Calculated properties

[PET-OMAD-S (machine-learned potential)] HfPdSi (P-6m2): elastic constant C44 = 81.82 GPa, highest zone-centre vibration of the computed cell = 355.9 cm⁻¹, Poisson's ratio (Hill average) = 0.305, longitudinal speed of sound in a polycrystal = 4.856 km/s, transverse speed of sound in a polycrystal = 2.573 km/s, elastic Debye temperature = 339.2 K